DFT results

r²SCAN+rVV10 on rev-vdW-DF2 geometries predicts that an ordered monolayer of the thiol C6H5F9S (R-SH → RS* + ½ H2, R = 1H,1H,2H,2H-perfluorohexyl) on unmodified copper (111) (2.6 molecules/nm², 1 per cell) (remark: not checked against measurements) has a work function of the bare surface of 4.97 eV.
optB88-vdW on rev-vdW-DF2 geometries gives an ordered monolayer of the thiol C2H6S (R-SH → RS* + ½ H2, R = ethyl) on unmodified molybdenum (110) (4.09 molecules/nm², 2 per cell) (remark: not checked against measurements; noisy by about 0.05 eV) a work function of the bare surface of 4.85 eV.